Computed values

baddeleyite-type hafnia, Hf-site W complexed with Hf-site Si, total magnetization (μB): 1 for q = -1, 2 for q = -2, metastable minimum for q = -2 by DFT-HSE06 (remark: may be a broken-symmetry spin state; the host also self-traps holes; such energies were too low in their lab check) => vertical luminescence energy for valence-band hole capture, initial defect charge -2 3.85 eV
rutile TiO2 (space group P42/mnm), Os on Ti's site, net spin 3 μB at charge +1 and 2 μB at charge 0 by DD-r2SCAN (remark: depends on the cell's size; the host also self-traps holes; such values missed their lab check) => vertical luminescence energy for valence-band hole capture, initial defect charge 0 1.48 eV, vertical hole photoionization energy of the defect in charge state +1 3.20 eV
4H-silicon carbide (space group P63mc), vacant Si site complexed with C-site Cl, hk configuration, C(h) and Si(k) sites, total magnetic moment 2 μ_B for q = +1 and 1 μ_B for q = 0 by HISS (remark: the spin is unsure; such values missed their lab check) => vertical emission energy for recombination of a conduction band electron with the defect in charge state +1 1.40 eV, vertical optical ionization energy, electron to the conduction band, initial charge state 0 2.26 eV, vertical luminescence energy for valence-band hole capture, initial defect charge 0 1.42 eV, vertical hole photoionization energy of the defect in charge state +1 2.28 eV